Simulation summary

a short-circuited metal-ferroelectric-metal capacitor with (001)-oriented Pca21 Hf₀.₅Zr₀.₅O₂ and VN(110) electrodes (8 cation planes thick, ordered alloy, rock-salt VN strained to fit the film, single domain, polarization counted from cubic fluorite, at the interface that the polarization points toward) was studied in r2SCAN+rVV10 (remark: not checked against measurements; the electrode is strained by up to 6.4%; an electrode reconstructed; an interface reacted; the film reconstructed here), where its number of contacts per unit area between film O and electrode V atoms equals 12.6 per nm², its smallest interatomic separation between film-side O and electrode-side V equals 2.00 Å, its avg. contact length, film O to electrode V equals 2.11 Å, its number of contacts per unit area between film Hf and electrode N atoms equals 5.0 per nm², its min. contact length (film Hf to electrode N) equals 2.15 Å and its avg. contact length, film Hf to electrode N equals 2.23 Å.